| formula | space group | system | method | remark | net magnetic moment μ [μB per atom] | experimental value |
|---|---|---|---|---|---|---|
| CrW₂Te₄Se₂ | P3m1, No. 156 | - | TASK | - | 0.23 | - |
| TaNb3Fe8 | R3m | spins ferromagnetic | hybrid DFT (HSE06) | - | 1.65 | - |
| CrZnF₆ | R3̄, No. 148 | - | LDA+U | - | 0.25 | - |
| Pt₇Fe₂ | P3̄1m, No. 162 | +1.5% [0001] uniaxial strain, lateral dimensions fixed | WC | - | 0.95 | - |
| Fe3Al | Fm-3m | -2% biaxial strain in the (111) plane | DFT (r2SCAN) | - | 1.82 | unstrained Fe3Al (Fm-3m): saturation moment per atom 1.3 μB |
| FePdNi | Amm2 | - | DFT (LDA) | - | 1.27 | - |
| PuNa₃O₄ | Fmmm, No. 69 | under biaxial strain of +3.6% in the (001) plane | PBEsol+U+D4 | - | 0.38 | - |
| V₂NbCr₃N₆ | P3m1, No. 156 | - | DFT (PBEsol) | doubtful | 0.47 | - |
| Cu₂Fe₃Co₃ | Cmmm, No. 65 | - | hybrid DFT (HSE06) | doubtful: the cell isn't fully relaxed | 1.91 | - |
| FeZnGe2O6 | R3 | - | hybrid DFT (HSE06) | - | 0.40 | - |
| Ag4Ni4Bi | I4/mmm | - | HSE12s | - | 0.45 | - |
| Co₃Fe₂Pd₂ | R3m, No. 160 | - | DFT (r2SCAN) | - | 1.75 | - |